Simulation summary

PBEsol on HSE06 geometries run on wurtzite AlN (P63mc), vacancy of N next to interstitial H, charge -1, spin 1/2, about C1 symmetry, nucleus: Al with 3 N at 1.90 to 1.92 Å, with the most spin (remark: the isotropic part lacks core polarization) finished: isotropic ²⁷Al hyperfine coupling a = 238 MHz, axial ²⁷Al hyperfine coupling b (A∥ = a + 2b) = 15.8 MHz
PBEsol on HSE06 geometries run on corundum (alumina), P-on-Al substitution (P_Al), charge +1, spin 1/2, about C3 symmetry, nucleus: Al with 6 O at 1.83 to 1.97 Å, 3.67 Å from the atom with the most spin, mean of 3 alike (remark: this charge is never the stable one; the isotropic part lacks core polarization) finished: isotropic ²⁷Al hyperfine coupling a = 7.19 MHz, axial ²⁷Al hyperfine coupling b (A∥ = a + 2b) = 0.93 MHz